Simulation summary

Cu-decorated Σ3(111)/[11̄0] coherent twin GB in fcc-Ir, substitutional (Ir replaced), solute loading 5.21 atoms per nm² by r²SCAN -> d_min(Cu-Ir) 2.70 Å, Bader-analysis charge state of the copper solute (negative = electrons gained) 0.37 e, dilation normal to the GB plane relative to the clean GB -0.06 Å